* wurtzite aluminum nitride (P6₃mc, #186), P on the N site (P(N)), charge +1, spin 1/2, about C3v symmetry, nucleus: Al with 3 N at 1.85 to 1.88 Å and 1 P at 2.22 Å, 2.22 Å from the atom with the most spin, mean of 3 alike: HSE06 (remark: the isotropic part lacks core polarization) smallest-magnitude principal component of A(²⁷Al) -9.15 MHz, intermediate-magnitude principal value of the ²⁷Al hyperfine tensor -13.7 MHz, largest-magnitude principal value of the ²⁷Al hyperfine tensor -14.0 MHz
* α-Al2O3 (R-3c), Fe on Al's site, charge +2, spin 3/2, about C3 symmetry, nucleus: Al with 6 O at 1.82 to 2.03 Å, 2.68 Å from the atom with the most spin: HSE06 (remark: the isotropic part lacks core polarization) smallest-magnitude principal component of A(²⁷Al) 0.65 MHz, intermediate-magnitude principal value of the ²⁷Al hyperfine tensor 0.65 MHz, largest-magnitude principal value of the ²⁷Al hyperfine tensor 3.96 MHz